moskvinite-(Y) (KNa2YSi6O15), O vacancy, 8h position, fractional coordinates 0, 0.12, 0.41, optimal growth conditions for forming this defect | r²SCAN with HSE06 band edges (remark: further charges may be stable) | defect formation energy with EF halfway between the VBM and CBM: 1.19 eV
Li3 Pr1 Sb2(0001) [P-3m1], outermost layer a half layer of Li, subsurface Li and Sb | r2SCAN | azimuthally averaged tensile surface stress: 0.0 N/m
Sb1 Sc4 Te3(100) [I4/mmm], outermost layer Sb1 Sc4 Te3, subsurface Sb1 Sc4 Te3 | r²SCAN+rVV10 | E_surf: 0.61 J/m²
Au3In0.75Sc0.25 [Pmmn], random solid solution | r2SCAN | formation energy per atom: -0.27 eV per atom